Cmc21 Rb2S3(110) on Fd-3m Si(111) by r2SCAN+rVV10 => work of separation 0.69 J/m², interface dipole -1.79 eV
V4CrPt5 [P4/mmm] by r2SCAN+SOC => orbital moments (spins along c, Cr) 0.002 μB
SiGe (110) deposited on BiI<sub>3</sub> (01-12) by r2SCAN+rVV10 => interface dipole -0.13 eV
NiB (010)/PbSe (100) Schottky contact by r2SCAN+rVV10 with HSE06 band edges (remark: this method failed a lab check: a barrier's change between two metals on one substrate) => electron barrier -0.10 eV